With r2SCAN+rVV10, we obtain for the band of the antisymmetric Si-O stretch of O bonded to two Si (mixed with the O-C stretch of CH3 bonded to O; one mode per cell) at the reacting site after the step O-H* + Si(nPr)(OMe)3 → O-Si(OMe)3* + C3H8 on amorphous SiO2 slab bearing 4.1 OH per square nanometer of surface (cell area 1.5 nm²) (remark: one small patch, and a learned potential made the glass; the product may have lower forms) a ⟨d⟩ of the stretching bonds of 1.615 Å, an axial component of the bond's Cartesian interatomic force constant of 26.3 eV/Å² and a share of the assigned vibration in the band of 75 %.